| crystal | case | method | remark | intensity-weighted band centre (harmonic) [cm-1] | harmonic frequency of the deuterated isotopologue (D replacing H) [cm-1] |
|---|---|---|---|---|---|
| α-cristobalite SiO2(101) with 4.9 single silanols per nm² | band of the bend of CH bonded to two C and Ru (mixed with the skeletal bend at CH bonded to two C and Ru; the 6th highest in wavenumber of 6 such; 5 modes per cell) at the reacting site after the step O-H* + RuCpEt(CO)2 → O-Ru(C5H5)(CO)2* + C2H6, 1.6 nm² cell | r²SCAN+rVV10 | such values missed their lab check in r2SCAN+rVV10; the product may have lower forms | 845 | 669 |